r²SCAN+rVV10 gives the tin zirconium vanadium sulfide SnZrVS6 (P3m1, No. 156) a magnetic moment of 0.11 μ_B/atom. BEEF-vdW gives the yttrium iron oxide Y2FeO4 (I4/mmm, No. 139) (under an applied pressure of 2 GPa) a magnetic moment of 0.36 μ_B/atom. PBEsol+SOC predicts that the vanadium niobium oxide VNbO4 (P-4m2, No. 115) has a magnetic moment of 0.33 μ_B/atom. r²SCAN+SOC gives intermetallic TiCu2Al (P4/mmm, No. 123) a magnetic moment of 0.23 μ_B/atom. DFT (LDA) predicts that CuFeCoSnGe (Pmma) (spins parallel) has a magnetic moment of 0.09 μ_B/atom. DFT-PBEsol predicts that the hafnium manganese sulfide Hf2MnS4 (C2/m, No. 12) has a magnetic moment of 0.52 μ_B/atom. EV93 gives intermetallic FeCoIn (P6_3/mmc, No. 194) a magnetic moment of 1.25 μ_B/atom. r²SCAN+rVV10 gives HfVSe3Te (P3m1, No. 156) (in the unit cell of HfTaSe3Te) a magnetic moment of 0.20 μ_B/atom. MVS gives intermetallic CoPd2Zn (P4mm, No. 99) (-0.75% isotropic strain within the (001) plane) a magnetic moment of 0.49 μ_B/atom. DFT-PBEsol predicts that Mn7Pd9 (I4/mmm) (+2.4% biaxial strain in the (110) plane) (remark: not the ground state) has a magnetic moment of 1.94 μ_B/atom. BLYP gives intermetallic WCo5 (Cmmm, No. 65) (+2.4% isotropic strain within the (001) plane) a magnetic moment of 0.72 μ_B/atom. DFT-r2SCAN gives intermetallic NiCu (Pm-3m, No. 221) a magnetic moment of 0.12 μ_B/atom. DFT-PBEsol gives the barium yttrium iron oxide Ba2YFe3O8 (P4/mmm, No. 123) (-1.5% isotropic strain within the (100) plane) a magnetic moment of 0.75 μ_B/atom. HISS predicts that intermetallic Fe5Co6In (Immm, No. 71) (-1.6% isotropic strain within the (001) plane) has a magnetic moment of 2.09 μ_B/atom. r²SCAN+rVV10 gives intermetallic Mo5Fe3Ni2 (Cm, No. 8) (under an applied pressure of 10 GPa) a magnetic moment of 0.80 μ_B/atom. DFT-HSE06 predicts that thortveitite-type Mn2V2O7 (-0.8% isotropic strain within the (001) plane) has a magnetic moment of 0.91 μ_B/atom. SCAN predicts that the magnesium manganese tungsten oxide Mg2MnWO6 (P2_1/c, No. 14) (AFM, alternating (001) planes) has a magnetic moment of 0.00 μ_B/atom. DFT-PBEsol predicts that spinel CuCr2Te4 (parallel spin alignment) has a magnetic moment of 0.76 μ_B/atom. Experiment gives CuCr2Te4 (normal spinel, Fd-3m) a saturation moment per atom of 0.704 μB. TM gives intermetallic Cr3Ga2 (P4/mbm, No. 127) (remark: not the ground state) a magnetic moment of 0.49 μ_B/atom. SCAN predicts that Mn4GaC2As (P-6m2, No. 187) (under an applied pressure of 4.5 GPa) has a magnetic moment of 1.07 μ_B/atom. DFT-HSE06 gives Fe3GaN (Cmcm) (+0.5% biaxial strain in the (001) plane) a magnetic moment of 1.91 μ_B/atom. DFT-PBEsol predicts that intermetallic MnPdNi (C2/m, No. 12) has a magnetic moment of 1.49 μ_B/atom. DFT-r2SCAN gives PuGe2 (C2/c) (+0.75% uniaxial strain along [001]) a magnetic moment of 0.00 μ_B/atom. DFT-PBEsol gives U2Rh2Sn (P4/mbm) (+1.5% biaxial strain in the (001) plane) a magnetic moment of 0.45 μ_B/atom. WC predicts that the manganese iron gallium nitride Mn2FeGaN (P4/mmm, No. 123) has a magnetic moment of 1.49 μ_B/atom. DFT-PBEsol gives intermetallic Zr2CoAu3 (P4mm, No. 99) (in the unit cell of Zr2PdAu3) a magnetic moment of 0.12 μ_B/atom. DFT-r2SCAN predicts that Cu5CoPd3Pt (Pmm2) has a magnetic moment of 0.22 μ_B/atom. DFT-PBEsol gives ScCo2 (Fd-3m) (on the lattice of UCo2) a magnetic moment of 0.52 μ_B/atom. DFT-HSE06 predicts that the nickel tantalum chloride NiTa2Cl12 (P-1, No. 2) (-2.4% uniaxial deformation along [100]) has a magnetic moment of 0.13 μ_B/atom. DFT-HSE06 predicts that Mg5Ni3O8 (R-3m) (spins up-up-down) has a magnetic moment of 0.12 μ_B/atom. DFT-PBEsol predicts that the yttrium copper oxide YCu2O4 (I4_1/a, No. 88) has a magnetic moment of 0.12 μ_B/atom. DFT-PBEsol predicts that intermetallic Mo2Ag3Co3 (Amm2, No. 38) (-1.5% uniaxial deformation along [010]) has a magnetic moment of 0.01 μ_B/atom.